Simulation summary

Task: estimate the r2SCAN+rVV10 result for a full inhibitor layer of hexanethiol (bound by HexSH → C6H13S* + ½ H2) on clean tungsten (110) surface (1.48 nm² surface unit cell, packing density 6.1 molecules/nm²).
Answer: average length of the S–W bonds anchoring the molecules to the surface 2.48 Å, mean net Bader charge of the largest adsorbed fragment per molecule -0.63 e and Δμ per cell vs. the uninhibited surface (positive for positive end outward) 2.02 e Å